Cu2V3 in I4/mmm, P = 6 GPa by PET-MAD-S 1.6 (machine-learned potential) → atomic volume 12.1 Å³/atom
HgBeGeSe4 in I-4 by HSE06 hybrid DFT → atomic volume 24.3 Å³/atom
TaW2MoSi8 in Pmmm by rMS-RPBEl → atomic volume 13.7 Å³/atom
Mo2Ti3Si2C7 in R3m, biaxially strained by -0.75% in the (0001) plane by HSE06 hybrid DFT → atomic volume 11.9 Å³/atom
Ga4AlP4Sb in Imm2, -1% biaxial strain in the (001) plane by r2SCAN meta-GGA → atomic volume 21.6 Å³/atom
ordered BaZn0.5Cd0.5 in Fm-3m by MS1 → atomic volume 36.3 Å³/atom
K2InCoO4 in Cm by PET-OMat-S (machine-learned potential) → atomic volume 19.5 Å³/atom
VNi5 in F-43m by HSE06 hybrid DFT → atomic volume 11.0 Å³/atom
HfTaIn4 in P4/mmm, -2% biaxial strain in the (001) plane by DFT (PBEsol) → atomic volume 21.1 Å³/atom
Pd3Au4 in I4/mmm by EAM (force field) → atomic volume 16.0 Å³/atom
AsOF in Pna21, +3% uniaxial strain along [001] by HSE06+D3(BJ) → atomic volume 17.3 Å³/atom
Al2In3Zr3 in P-62m by vdW-DF3-opt2 → atomic volume 20.8 Å³/atom
Sn3Zn3SbP5 in Cm by DFT (PBEsol) (remark: doubtful: it relaxed to a cell whose proportions differ from the given one's by over 8%) → atomic volume 23.6 Å³/atom
Bi2SrS6 in P-31m, under uniaxial strain of -1% in the [1-100] direction by HSE06 hybrid DFT → atomic volume 27.9 Å³/atom
AlGaSSe2 in Cc, biaxially strained by -1.5% in the (001) plane by DFT (PBEsol) → atomic volume 22.9 Å³/atom
HfTiNbPd in Cmm2 by PET-OMat-S (machine-learned potential) → atomic volume 17.9 Å³/atom